DFT results

Task: estimate the r2SCAN+rVV10 shifted to the HSE06 gap result for C14H10BrF3O4 (P-1).
Answer: direct absorption onset at α = 1 μm⁻¹ 3.68 eV, theoretical absorption onset relative to the band gap 0.12 eV, direct absorption onset at α = 10 μm⁻¹ 3.71 eV, direct contribution to the absorption coefficient at 589 nm 0.00 per μm and ideal solar conversion efficiency of a 0.5 micron thick PV cell without phonon-assisted absorption 0.7 %